When Lu,Ta co-doped antipolar orthorhombic Pbca Hf0.5Zr0.5O2 with 6.25% Lu and 6.25% Ta on the cation sites (unstressed, disorder represented by a single Hf14Zr14Lu2Ta2O64 quasirandom cell) is calculated with r2SCAN+rVV10, the Lu effective coordination number is 6.8, the average bond distance of Lu to its bonded neighbors is 2.229 Å, the Hf effective coordination number is 6.8, the average bond distance of Hf to its bonded neighbors is 2.135 Å, the Zr effective coordination number is 6.8 and the average bond distance of Zr to its bonded neighbors is 2.147 Å.